First-principles data

monoclinic ZrO2, molybdenum interstitial defect
functional: r²SCAN
remark: this charge state isn't settled
minimum Mo–O interatomic distance in charge state +4: 1.85 Å
minimum Mo–O interatomic distance in charge state +2: 2.06 Å

TiZrPb2O6 in #160, molybdenum replacing lead, lattice site of multiplicity 3 and Wyckoff letter a, bonded to 9 O, bond lengths averaging 2.77 Å
functional: HSE06
minimum Mo–O interatomic distance in charge state +4: 1.66 Å
distance of the Mo atom from the lattice site, charge +4: 1.06 Å
minimum Mo–O interatomic distance in charge state +3: 1.65 Å
distance of the Mo atom from the lattice site, charge +3: 0.97 Å
minimum Mo–O interatomic distance in charge state +1: 1.97 Å
distance of the Mo atom from the lattice site, charge +1: 0.74 Å

wurtzite BeO in P63mc, interstitial Mo
functional: r²SCAN
minimum Mo–O interatomic distance in charge state +3: 1.98 Å
minimum Mo–O interatomic distance in charge state +2: 2.03 Å
minimum Mo–O interatomic distance in charge state +1: 2.06 Å
minimum Mo–Be interatomic distance in charge state 0: 2.07 Å
minimum Mo–Be interatomic distance in charge state -4: 2.01 Å